Computed values

formula; system; theory; remark; segregation energy relative to a substitutional site in bulk NiSi2 (negative = favorable segregation) [eV]
Ru_Ni substitution at the CSL Σ5 (210)[001] symmetric tilt boundary in CaF2-structured NiSi2; substituted for Ni where the boundary is most open, one solute atom per 1.30 nm² of grain boundary; DFT-r2SCAN; not checked against measurements; -0.33